Calculated properties

Calculations on the TiN electrode on 2.1-nm-thick HfO2 and 0.7-nm-thick SiO2 with 1 Al and 2 Zr atoms in the capping plane plus 3 oxygen-plane and 4 contact-plane vacancies with Tsu-Esaki tunnelling with the PBEsol/HSE06 barrier and PBEsol band mass yield a log₁₀ J_g of -5.30 A/cm².
With Tsu-Esaki tunnelling with the PBEsol/HSE06 barrier and PBEsol band mass, we obtain for the MoC gate on 2.5 nm of HfO2 over 0.7 nm of interfacial SiO2 (2 Al in the atomic plane of the cap) a log₁₀ J_g of -1.58 A/cm².
Calculations on HfN on 1.8 nm HfO2 and 0.5 nm SiO2, cap plane with 1 Sr, oxygen plane with 2 N with Tsu-Esaki tunnelling with the PBEsol/HSE06 barrier and PBEsol band mass yield a log₁₀ J_g of -2.05 A/cm².
With Tsu-Esaki tunnelling with the PBEsol/HSE06 barrier and PBEsol band mass, we obtain for WC/HfO2 (1.8 nm)/SiO2 (0.7 nm) with 1 Sc in the cap plane and 3 N in the oxygen plane a log₁₀ J_g of -4.17 A/cm².
With Tsu-Esaki tunnelling with the PBEsol/HSE06 barrier and PBEsol band mass, we obtain for the ZrN/HfO2/SiO2 structure (t_HfO2 = 1.8 nm, t_SiO2 = 0.7 nm) whose cap, oxygen, contact and second planes respectively contain 1 Zr, 3 vacant site(s), 4 vacant site(s) and 2 C a log₁₀ J_g of -4.23 A/cm².
With Tsu-Esaki tunnelling with the PBEsol/HSE06 barrier and PBEsol band mass, we obtain for TaC/HfO2 (2.5 nm)/SiO2 (0.5 nm) with 3 N in the oxygen plane and 2 Hf in the contact plane a log₁₀ J_g of -4.12 A/cm².
With Tsu-Esaki tunnelling with the PBEsol/HSE06 barrier and PBEsol band mass, we obtain for NbC-gated HfO2/SiO2 (t_HfO2 = 2.15 nm, t_SiO2 = 0.4 nm, Al ×1 and Zr ×2 in cap plane, V_O ×3 in O plane, vacancy ×4 in contact plane, N ×2 in 2nd plane) a log₁₀ J_g of -5.67 A/cm².
With Tsu-Esaki tunnelling with the PBEsol/HSE06 barrier and PBEsol band mass, we obtain for the TiC metal gate on 2.8 nm of HfO2 over 0.4 nm of SiO2 with 3 tantalum atom(s) in the capping plane and with 3 oxygen-plane and 4 contact-plane sites vacant a log₁₀ J_g of -7.83 A/cm².